DFT results

When gaseous Sb(SH)2⁻ (singlet, anion of: bis(sulfanyl)antimony) is calculated with ωB97X-D3(BJ), the Sb–S distance (center to ligand) is 2.456 Å and the θ_S-Sb-S is 100 deg.
We ran ωB97X-D3(BJ) on gaseous Sb(SH)2⁺ (singlet, cation of: bis(sulfanyl)antimony) and found that its Sb–S distance (center to ligand) is 2.305 Å and its θ_S-Sb-S is 94 deg.